Calculated properties

- orthorhombic Pd3LiNaO4 [Imm2]: HISS (remark: doubtful: the cell and its end members may not have kept one structure) energy of mixing from Na2Pd3O4 and Li2Pd3O4 in the Immm structure 5.752 meV/atom